First-principles data

Compound	Symmetry	System	Method	Remark	Result
alpha-Al2O3	R-3c	C on O's site next to a vacancy of O, in its lowest form at each charge	DD-r²SCAN	not checked against measurements	lowest principal value of the elastic dipole (positive if it expands the crystal) (charge +2, Fermi level at the valence band top) -0.6 eV; middle principal value of the elastic dipole (positive if it expands the crystal) (charge +2, Fermi level at the valence band top) 6.0 eV; highest principal value of the elastic dipole (positive if it expands the crystal) (charge +2, Fermi level at the valence band top) 16.6 eV
silicon	-	B–Zn complex (BSi–ZnSi), in its lowest form at each charge	hybrid DFT (HSE06)	-	lowest principal value of the elastic dipole (positive if it expands the crystal) (charge -1, Fermi level at the valence band top) -7.9 eV; middle principal value of the elastic dipole (positive if it expands the crystal) (charge -1, Fermi level at the valence band top) -3.1 eV; highest principal value of the elastic dipole (positive if it expands the crystal) (charge -1, Fermi level at the valence band top) -3.1 eV